DFT results

We ran LDA on monoclinic BaTeO₃(001) surface (P2₁/m, No. 11) (t_film = 20.3 Å) and found that its electron affinity χ is 2.64 eV. We ran HSE06@PBE on orthorhombic MgTa₂O₆(010) surface (Pmn2₁, No. 31) (t_film = 11.0 Å) and found that its electron affinity χ is 2.97 eV.